Calculated properties

According to PBEsol, Ga₄As₃Bi (P4̄3m) has a calculated band gap E_g of 0.00 eV.

According to HSE06, Ag2B2S3Se (P1) (P1 order with 40% unlike pairs) has a mean atomic volume of 16.8 A^3/atom.

At the r²SCAN level, Mn₂FeCoNi₂ (P3m1) shows an average DOS within approximately ±0.2 eV of the Fermi level of 0.658 states/eV per atom, a spin polarization near the Fermi level of -55.65 % and a largest atomic spin magnetic moment of 3.627 μ_B.

At the r²SCAN+rVV10 level, Sc4Se4TeS (C2/m) shows a calculated band gap E_g of 1.42 eV.

According to HSE06, Ga₂Al₆N₆AsP (Cm) (+3% uniaxial deformation along [100], cell otherwise fixed) has a calculated E_g (direct) of 0.208 eV.

According to rMS-RPBEl, AgMnTe₂ (Cm) has an average DOS within approximately ±0.4 eV of the Fermi level of 0.454 states/eV per atom and a largest atomic spin magnetic moment of 4.014 μ_B.

At the MACE-MPA-0 (machine-learned potential) level, UPt₄B (P6/mmm) shows a VRH shear modulus G of 59.46 GPa, a modulus of elasticity (Hill average) of 162.3 GPa, an elastic stiffness constant C11 of 296.4 GPa, an elastic stiffness constant C12 of 150.3 GPa, an elastic stiffness constant C13 of 153.7 GPa and an elastic stiffness constant C33 of 288.2 GPa.

At the HSE06+D3(BJ) level, TiTa₂NbS₈ (P2/m) (strained +5.4% in shear between [100] and [001]) shows a calculated band gap E_g of 0.00 eV.

According to HSE06, D022 TaPd₃ has an elastic stiffness constant C13 of 175.2 GPa, an elastic stiffness constant C33 of 341.5 GPa, an elastic stiffness constant C44 of 121.7 GPa, a polycrystalline Poisson's ratio ν (Hill average) of 0.319, a longitudinal wave speed c_L in a polycrystal of 5.107 km s⁻¹ and a transverse wave speed c_T in a polycrystalline solid of 2.634 km s⁻¹.

According to GW (G0W0@PBE), lanthanum yttriate (LaYO₃) (P3m1) has a calculated E_g (direct) of 6.289 eV.

According to r²SCAN, Mg₅NiIn (P4/mmm) (+1.5% equibiaxial strain in (001)) has an ε_zz (z normal to the (001) plane) of -1.516 %.

According to r²SCANh, Hg5ZnSTe5 (P3m1) (remark: doubtful: the run may have ended in a false, metastable or unconverged electronic or spin state) has a calculated E_g (direct) of 0.217 eV.